[DFT (LDA)] Rh3Cu [P4/mmm, tetragonal]: DOS near EF (about ±0.2 eV) = 1.051 states/eV per atom
[DFT-PBEsol] Cd2GaAl [C2/m, monoclinic]: DOS near EF (about ±0.2 eV) = 0.337 states/eV per atom, mean Fermi velocity ⟨vF⟩ = 12.57 10⁵ m/s
[HISS] NbCoMo4 [Cmm2], +2.4% biaxial strain in the (001) plane, other dimensions held: DOS near EF (about ±0.2 eV) = 0.492 states/eV per atom, total energy per atom referenced to zero strain = 32.59 meV per atom, average in-plane stress (tensile positive) = 13.78 GPa
[rVV10] InSn [Pm-3m, cubic]: DOS near EF (about ±0.2 eV) = 0.541 states/eV per atom, mean Fermi velocity ⟨vF⟩ = 12.64 10⁵ m/s
[DFT-r2SCAN] TiTa3Si2 [Fmm2], +0.5% biaxial strain in the (001) plane: DOS near EF (about ±0.2 eV) = 0.570 states/eV per atom, total energy per atom referenced to zero strain = 1.076 meV per atom, average in-plane stress (tensile positive) = 2.106 GPa
[DFT-PBEsol] LaYIr2B2N2 [P4mm, tetragonal]: DOS near EF (about ±0.2 eV) = 0.221 states/eV per atom, shear modulus (VRH average) = 90.65 GPa, aggregate Young's modulus Y (VRH) = 237.8 GPa, c11 = 296.4 GPa, c12 = 149.7 GPa, c13 = 165.4 GPa
[SOGGA] MoSi2-type Au2Al, (001)-plane biaxial strain: -0.5%: DOS near EF (about ±0.2 eV) = 0.234 states/eV per atom, mean Fermi velocity ⟨vF⟩ = 11.52 10⁵ m/s, total energy per atom referenced to zero strain = 0.448 meV per atom, average in-plane stress (tensile positive) = -0.858 GPa
[DFT-PBEsol] CrFeCoPb [F-43m, cubic]: DOS near EF (about ±0.2 eV) = 0.893 states/eV per atom, mean Fermi velocity ⟨vF⟩ = 1.508 10⁵ m/s, spin polarization near the Fermi level = 85.44 %, maximum local spin moment = 2.125 μ_B
[LAK] YNbSn [P4/nmm, tetragonal]: DOS near EF (about ±0.2 eV) = 0.972 states/eV per atom
[DFT-HSE06] NbW2 [C2/m, monoclinic]: DOS near EF (about ±0.2 eV) = 0.417 states/eV per atom
[DFT-r2SCAN] TiCuB [Cmcm, orthorhombic], (001)-plane biaxial strain: -1.5%: DOS near EF (about ±0.2 eV) = 0.325 states/eV per atom, total energy per atom referenced to zero strain = 6.125 meV per atom, average in-plane stress (tensile positive) = -6.151 GPa
[DFT-HSE06] CaZn2Al [R-3m, rhombohedral], fixed CaCu2Al cell: DOS near EF (about ±0.2 eV) = 0.345 states/eV per atom, mean Fermi velocity ⟨vF⟩ = 8.285 10⁵ m/s